Simulation summary

melt-quenched amorphous InGaZnO$_4$ (quench rate 3 K/ps), O atom (bonded to 2 Ga and 1 Zn at 1.82 to 1.93 Å), quenched, defect-free, sample ID 2; r2SCAN with semicore states (remark: such values missed their lab check; a learned potential made the glass); quadrupole coupling C_Q of ¹⁷O 4.90 MHz
non-crystalline In-Zn oxide of metal composition In:Zn = 1:3, O atom (bonded to 1 In and 3 Zn; 2.80 Å from the defect) at interstitial H (charge +1; as a hydroxyl; nearest metals Zn at 2.5 Å, Zn at 2.5 Å, Zn at 2.6 Å, Zn at 2.6 Å and Zn at 2.6 Å); r²SCAN (remark: such values missed their lab check; a learned potential made the glass; includes a lasting rearrangement of the glass; the sign means little, as η is near 1); quadrupole coupling C_Q of ¹⁷O 1.82 MHz; field-gradient asymmetry η 0.96
non-crystalline In-Zn oxide of metal composition In:Zn = 1:2, O atom (bonded to 3 In and 1 Zn; 3.31 Å from the defect) at interstitial H (charge -1; as H on metal; nearest metals Zn at 1.7 Å, Zn at 1.7 Å, Zn at 1.8 Å, Zn at 2.8 Å and In at 3.2 Å); HSE06 on r2SCAN geometries (remark: such values missed their lab check; a learned potential made the glass; it may ionize in a larger cell; usually not the lowest form at this charge); quadrupole coupling C_Q of ¹⁷O 2.45 MHz
non-crystalline In–Ga–Zn oxide with [In]:[Ga]:[Zn] = 5:1:3, O atom (bonded to 2 In and 1 Ga; 3.39 Å from the defect) at an O vacancy holding two H (charge +2; as one H on metal and a hydroxyl; the missing O was bonded to 3 In and 1 Zn; nearest metals In at 2.0 Å, In at 2.5 Å, In at 2.6 Å, Zn at 2.6 Å and In at 3.6 Å); HSE06 on r2SCAN geometries (remark: such values missed their lab check; a learned potential made the glass); quadrupole coupling C_Q of ¹⁷O 5.01 MHz
non-crystalline In–Ga–Zn oxide with [In]:[Ga]:[Zn] = 5:1:6, O atom (bonded to 2 In and 2 Zn; 2.66 Å from the defect) at an O vacancy holding two H (charge 0; as two H on metals; the missing O was bonded to 1 In and 3 Zn; nearest metals Zn at 1.9 Å, Zn at 1.9 Å, In at 2.1 Å, Zn at 2.2 Å and In at 3.6 Å); r²SCAN (remark: such values missed their lab check; a learned potential made the glass); quadrupole coupling C_Q of ¹⁷O 1.40 MHz; field-gradient asymmetry η 0.12
non-crystalline In–Ga–Zn oxide with [In]:[Ga]:[Zn] = 1:4:1, O atom (bonded to 1 In, 2 Ga and 1 Zn; 3.05 Å from the defect) at interstitial H (charge -1; as H on metal; nearest metals In at 1.9 Å, In at 2.0 Å, Zn at 2.8 Å, In at 2.9 Å and Ga at 3.2 Å); HSE06 on r2SCAN geometries (remark: such values missed their lab check; a learned potential made the glass; usually not the lowest form at this charge); quadrupole coupling C_Q of ¹⁷O 2.46 MHz
amorphous In-Ga-Zn oxide (In:Ga:Zn = 2:1:1), O atom (bonded to 1 Ga and 2 Zn; 1.74 Å from the defect) at interstitial H (charge -1; as a hydroxyl; nearest metals Ga at 2.3 Å, Ga at 2.4 Å, Zn at 2.6 Å, Zn at 2.6 Å and Zn at 2.6 Å); HSE06 on r2SCAN geometries (remark: such values missed their lab check; a learned potential made the glass; it may ionize in a larger cell; metals trap two of the electrons, and in HSE06 such forms are almost never as stable as charge +1); quadrupole coupling C_Q of ¹⁷O -4.69 MHz
amorphous In-Ga-Zn oxide (In:Ga:Zn = 4:2:3), O atom (bonded to 2 In and 2 Ga; 2.82 Å from the defect) at an O vacancy holding one H (charge -1; as H on metal; the missing O was bonded to 3 In and 1 Zn; nearest metals In at 2.2 Å, In at 2.2 Å, Zn at 2.3 Å, In at 2.3 Å and Ga at 3.2 Å); r²SCAN (remark: such values missed their lab check; a learned potential made the glass; it may ionize in a larger cell; metals trap two of the electrons, and in HSE06 such forms are almost never as stable as charge +1); quadrupole coupling C_Q of ¹⁷O 1.52 MHz; field-gradient asymmetry η 0.61
amorphous In-Ga-Zn oxide (In:Ga:Zn = 1:1:4), O atom (bonded to 4 Zn at 1.97 to 2.03 Å), defect-free, quenched sample 3; r²SCAN (remark: such values missed their lab check; a learned potential made the glass); quadrupole coupling C_Q of ¹⁷O -2.88 MHz; field-gradient asymmetry η 0.26
amorphous In-Ga oxide (In:Ga = 1:5), O atom (bonded to 2 In and 2 Ga; 2.94 Å from the defect) at an O vacancy holding one H (charge -1; as H on metal; the missing O was bonded to 3 Ga; nearest metals Ga at 1.9 Å, Ga at 2.0 Å, Ga at 2.6 Å, Ga at 3.2 Å and Ga at 3.4 Å); LAK on r2SCAN geometries (remark: such values missed their lab check; a learned potential made the glass; metals trap two of the electrons, and in HSE06 such forms are almost never as stable as charge +1; the sign means little, as η is near 1); quadrupole coupling C_Q of ¹⁷O -1.80 MHz
non-crystalline In–Ga–Zn oxide with [In]:[Ga]:[Zn] = 3:1:2, O atom (bonded to 2 In, 1 Ga and 1 Zn at 1.88 to 2.23 Å), quenched, defect-free, sample ID 2; r2SCAN with semicore states (remark: such values missed their lab check; a learned potential made the glass); quadrupole coupling C_Q of ¹⁷O 3.10 MHz
amorphous In-Ga-Zn oxide (In:Ga:Zn = 1:1:2), O atom (bonded to 1 In and 3 Zn; 2.99 Å from the defect) at interstitial H (charge -1; as H on metal; nearest metals Zn at 1.7 Å, In at 2.0 Å, Zn at 2.5 Å, Ga at 3.1 Å and Zn at 3.1 Å); LAK on r2SCAN geometries (remark: such values missed their lab check; a learned potential made the glass; usually not the lowest form at this charge); quadrupole coupling C_Q of ¹⁷O -2.31 MHz